We ran HSE06 on AlB₄N₅ in I-4m2 (-1% biaxial strain in the (100) plane) and found that its calculated band-gap energy is 4.60 eV.
When MgLaLuO₄ in Aem2 (at 2 GPa) is calculated with r²SCAN, the largest Mg–ligand distance in the first coordination shell is 2.058 angstrom and the ΔV/V is -1.391 %.
When W2IrPtNi2 in P4mm (on the lattice of W2CoPtNi2) is calculated with WC (remark: doubtful), the density of states N(E) averaged over approximately EF ± 0.2 eV is 0.958 states/eV per atom.
When SrNiRuGe₂ in I-4m2 is calculated with PBEsol, the ΔHf is -0.52 eV atom⁻¹.
When C₄H₄Cl₂HgN₂ in C2/c is calculated with rVV10, the bulk modulus B0 is 18 GPa.
We ran HSE06+D3(BJ) on MnF₆ in R-3 and found that its calculated band-gap energy is 1.66 eV.
We ran r²SCAN on In₂Te in P6₃/mmc (on the lattice of In2Se) and found that its ⟨dNN⟩ is 3.038 angstrom and its average distance from the Te site to its 6 nearest neighbors is 3.057 angstrom.
When SrAu₂ in P6/mmm is calculated with HSE12s, the density of states N(E) averaged over approximately EF ± 0.2 eV is 0.279 states/eV per atom and the Fermi velocity averaged over the Fermi surface is 9.216 10⁵ m/s.
When gamma-Si₃N₄ (+1.6% uniaxial strain along [110]) is calculated with HSE06, the ρ_calc is 4.026 g cm⁻³, the ⟨dNN⟩ is 1.800 angstrom, the smallest first-neighbour distance of nitrogen is 1.768 angstrom, the largest N–ligand distance in the first coordination shell is 1.885 angstrom and the mean ε_trans is -0.253 %. Experimentally, unstrained Si3N4 (γ, Fd-3m) has a density of 3.93 g/cm³ (powder, X-ray density, X-ray diffraction).
We ran TASK on LaCuO3 in R-3c (+0.5% biaxial strain in the (0001) plane) and found that its density of states N(E) averaged over approximately EF ± 0.2 eV is 0.246 states/eV per atom.
When Be₂CuAlTe₄ in I-42m is calculated with SevenNet-l3i5 (machine-learned potential), the lowest ω_opt(Γ) (< 0 if imaginary) is 68.00 cm^-1.
We ran B3LYP on ordered Ca₂Si₀.₅Ge₀.₅O₄ in Cmmm and found that its calculated band-gap energy is 6.22 eV.
When W2Co3PtNi2 in Pmm2 is calculated with LDA, the density of states N(E) averaged over approximately EF ± 0.2 eV is 0.796 states/eV per atom.
We ran r2SCANh on LaLuK₂F₈ in P4/mmm and found that its calculated smallest direct gap is 8.198 eV.
We ran r²SCAN on HfWMn₄ in F-43m and found that its lattice parameter a is 6.763 angstrom, its ρ_calc is 12.50 g cm⁻³, its ⟨dNN⟩ is 2.518 angstrom, its smallest first-neighbour distance of hafnium is 2.802 angstrom and its largest Hf–ligand distance in the first coordination shell is 2.929 angstrom.
When 2H-YCuO2 in P63/mmc (-1.2% biaxial strain in the (10-10) plane) is calculated with PBEsol, the strain energy Es is 4.082 meV per atom and the half-trace of the in-plane stress tensor (compression negative) is -3.262 GPa.